DFT (r2SCAN) run on β-lithium aluminide, (111) face, top layer Li, then Al finished: isotropic part of the surface stress tensor (positive for tension) = 1.4 N/m
hybrid DFT (HSE06) run on (Ag0.9Cu0.1)2ZnSnS4 (I-42m), configurationally random alloy finished: theoretical band gap bowing parameter = 0.63 eV
DFT (r2SCAN) run on tetragonal Pt2CuAl (P4/mmm), (100) face, top layer PtAl, then PtCu and, on the other side, top layer PtCu, then PtAl finished: average surface formation energy = 2.12 J m-2, average isotropic surface stress (positive = tensile) = 2.3 N/m
r2SCAN with HSE06 band edges run on bixbyite diindium trioxide (Ia-3), substitutional aluminum on the indium site, site 8a at 0 0 0 finished: unpaired-spin count for q = +2 = 0.00, unpaired-spin count for q = +1 = 1, unpaired-spin count for q = 0 = 0.00
hybrid DFT (HSE06) run on ZnTeS (S content 51.1%) (F-43m), configurationally random alloy finished: theoretical VBM–CBM gap = 2.25 eV
r2SCAN+rVV10 with HSE06 band edges run on rhombohedral HgGa4Sb4Te (R3m), gallium-on-mercury antisite finished: (+1/0) defect level above the top of the valence band = 0.57 eV, (+1/0) defect level below the bottom of the conduction band = 0.00 eV
r2SCAN+rVV10 run on Sn0.111Hf0.889Se2 (P-3m1), configurationally random alloy finished: atomic volume = 25.5 A^3/atom
r2SCAN with HSE06 band edges run on tetragonal ZnGa2GeN4 (I-42m), substitutional aluminum on the germanium site, in equilibrium with the phases into which the crystal would decompose (remark: further charges may be stable) finished: formation energy E_f of the defect with charge +1 for a Fermi level at the top of the valence band = 2.51 eV, formation energy E_f of the defect with charge 0 for a Fermi level at the top of the valence band = 2.23 eV, formation energy E_f of the defect with charge -1 for a Fermi level at the top of the valence band = 2.60 eV
r2SCAN+rVV10 run on monoclinic KLiSnTe2 (C2/m) finished: minimum lithium–tellurium bond distance d_min = 2.74 Å, minimum tin–tellurium bond distance d_min = 2.93 Å, minimum potassium–tellurium bond distance d_min = 3.64 Å
DFT (r2SCAN) run on orthorhombic Ti4InN (Cmcm), (100) face, top layer Ti4InN, then Ti4InN finished: out-of-plane displacement of outer indium atoms (positive away from the slab centre) = 0.04 Å, out-of-plane displacement of outer nitrogen atoms (positive away from the slab centre) = 0.05 Å
DFT (r2SCAN) run on cubic Al12Si (Im-3), (100) face, top layer 4 Al, then 4 Al finished: WF = 4.20 eV
DFT (r2SCAN) run on Ni21Sn2P1.333B4.667 (Fm-3m), configurationally random alloy finished: formation energy from the elements = -0.28 eV/atom
r2SCAN+rVV10 run on orthorhombic BaLaAgSe2S (Cmcm), (001) face, top layer half a plane of BaAgS, then Se finished: filled surface-state position with respect to the VB maximum = 0.18 eV, isotropic part of the surface stress tensor (positive for tension) = -0.1 N/m
hybrid DFT (HSE06) run on rhombohedral Y3ScO6 (R-3), substitutional zirconium on the scandium site, site 3b at 0 0 0.5 finished: (+1/0) defect level above the top of the valence band = 5.33 eV, (+1/0) defect level below the bottom of the conduction band = 0.86 eV, (0/−1) defect level above the top of the valence band = 5.51 eV, (0/−1) defect level below the bottom of the conduction band = 0.68 eV, (−1/−2) defect level above the top of the valence band = 6.01 eV, (−1/−2) defect level below the bottom of the conduction band = 0.18 eV
r2SCAN+rVV10 run on tetragonal Tl2SnIBrCl2 (I4mm) finished: formation energy relative to the convex hull = 69 meV per atom, cohesive energy per atom = 2.90 eV/atom, ρ = 5.34 g/cm^3, E_form (SOC) = -0.885 eV/atom
DFT (r2SCAN) run on monoclinic TiTa5C4 (C2/m), (001) face, top layer half a plane of Ta, then Ta and C finished: out-of-plane displacement of outer tantalum atoms (positive away from the slab centre) = -0.19 Å
r2SCAN with HSE06 band edges run on SrY2Si3O10 (P-1), Si vacancy, site 2i at 0.17 0.23 0.04 (remark: further charges may be stable) finished: (+3/+2) defect level above the top of the valence band = 0.52 eV, (+3/+2) defect level below the bottom of the conduction band = 6.30 eV, (+2/+1) defect level above the top of the valence band = 0.57 eV, (+2/+1) defect level below the bottom of the conduction band = 6.24 eV, (+1/0) defect level above the top of the valence band = 1.95 eV, (+1/0) defect level below the bottom of the conduction band = 4.86 eV
DFT (r2SCAN) run on orthorhombic LaPtGa2Al (Imm2), (001) face, top layer La, then Ga finished: WF = 2.56 eV
DFT (r2SCAN) run on tetragonal Ag2Zn (I4/mmm), (103) face, top layer Ag2Zn, then Ag2Zn finished: WF = 4.56 eV
r2SCAN+rVV10 with HSE06 band edges run on orthorhombic ordered Hg0.5Cd0.5S (Pmn21), sulfur vacancy, site 2a at 0 0.08 0.62, in the growth that favours it most (remark: further charges may be stable) finished: defect formation energy with EF halfway between the VBM and CBM = 0.99 eV
r2SCAN+rVV10 run on vacancy-ordered double perovskite rubidium hexachlorozirconate, (331) face, top layer 2 Cl (out of RbCl3), then RbCl (out of RbCl3) and Zr, from the bulk band edges finished: ionisation energy = 7.54 eV
DFT (r2SCAN) run on La2RuAgN (P4/mmm), Ag and Ru on each other's sites, charge: 0 finished: formation energy of a pair of neighbouring anti-site defects = 2.38 eV
DFT (r2SCAN) run on CuInSeS (I212121), neutral Se vacancy, Se-rich finished: formation energy = 2.09 eV
DFT (r2SCAN) run on C40 tantalum disilicide, (0001) face, top layer TaSi2, then TaSi2 finished: WF = 4.21 eV [experiment: TaSi2 (P6222): work function 4.71 eV (298 K)]